Calculated properties

At the r²SCAN level, Na3CdOF3 [P4/mmm] shows an incompressibility of 76 GPa.